Calculated properties

Mg₂Sb [Fm-3m] by SevenNet-0 (machine-learned potential) => polycrystalline P-wave velocity 3.793 km s⁻¹, polycrystalline transverse sound velocity 1.733 km s⁻¹, ΘD (elastic) 193.4 K
BaTiO3 [Amm2], at 2.5 GPa by WC => computed energy band gap 2.03 eV [measured: BaTiO3 (P4mm): band gap = 3.2 eV (undoped)]
ordered Si₀.₁₂₅Ge₀.₈₇₅ [Pmm2], applied [100]–[010] shear of +2.25% by GFN1-xTB (tight binding) => ΔE vs. the undeformed cell 1.056 meV/atom, shearing stress 0.627 GPa
RhCo [Fd-3m] by MACE-MPA-0 (machine-learned potential) => polycrystalline transverse sound velocity 3.405 km s⁻¹, ΘD (elastic) 479.9 K